{"formula": "Sc4YAl3N8", "sg": "R3m", "xc": "PET-MAD-S 1.6 (machine-learned potential)", "Voigt–Reuss–Hill shear modulus [GPa]": 152.8, "polycrystalline Young's modulus (Hill) [GPa]": 368.7, "elastic stiffness c11 [GPa]": 421.9, "elastic stiffness c12 [GPa]": 125.5, "elastic stiffness c13 [GPa]": 77.66, "elastic stiffness c33 [GPa]": 480.6}
{"formula": "ordered Sn0.25Si0.75", "sg": "Pmmn, No. 59", "case": "[010] axis strained by -4.5%, remaining dimensions unchanged", "xc": "WC", "energy difference ΔE with respect to the unstrained lattice [meV per atom]": 22.94, "uniaxial stress (tension positive) [GPa]": -7.113}